Computed values

We ran DFT-PBE on N incorporated on the O sublattice (site 2 of 4) in HCu<sub>2</sub>PO<sub>5</sub> (space group Pnnm) (1 in 20) (remark: doubtful) and found that its energy of substitution is 3.63 eV.

We ran rev-vdW-DF2 on AgP<sub>2</sub>VSe<sub>6</sub> (space group C2) and found that its highest spin magnetic moment among all atomic sites is 1.888 μB.

We ran DFT-PBE on the (100) surface of RhPd2 (space group C2/m) (20.2 Å film) and found that its mean nearest-neighbor separation is 2.709 Å, its vertical distance between the film's topmost and bottommost nuclei is 18.09 Å and its shortest interatomic contact is 2.662 Å.

When the (11-20) surface of Zn4S3Se (space group P3m1) (5.7 Å film) is calculated with DFT (r2SCAN), the electron affinity χ is 3.23 eV.

We ran PBE+D3(BJ) on the (11-20) Ga<sub>2</sub>InPAs<sub>2</sub> surface (space group P3m1) (8.1 Å film) (remark: doubtful: it includes the strain energy of another functional's geometry) and found that its surface energy is 0.70 J m-2.

We ran HSE06@PBE on neutral Ga on the Al site (site 1 of 4) in Al<sub>4</sub>Ga<sub>4</sub>P<sub>7</sub>As (space group P3m1) (48-atom cell) and found that its computed largest energy gap near the Fermi level is 1.821 eV and its computed energy gap between occupied and unoccupied states is 1.821 eV.

We ran PBE+D3(BJ) on the (100) ordered Ga<sub>0.5</sub>Al<sub>0.5</sub>N surface (space group Pmn2<sub>1</sub>) (7.9 Å film) and found that its electron affinity χ is 3.49 eV.

When a neutral missing Se atom in TiSrO<sub>2</sub>Se (space group P4mm) (30-atom cell, from the pure elements) is calculated with DFT-PBEsol, the formation enthalpy is 3.07 eV.